When N6Ti5Zr in C2/m ((001)-plane biaxial strain: +2%) is calculated with SevenNet-l3i5 (machine-learned potential), the strain energy per atom is 11.78 meV per atom and the ⟨σ∥⟩ (tension positive) is 9.230 GPa.